Computed values

Crystal	Case	Functional	Cohesive energy [eV per atom]	experiment
rock-salt niobium carbide	structure relaxed at the r²SCAN level	RPA	7.69	cohesive energy 8.16 eV per atom (NaCl type)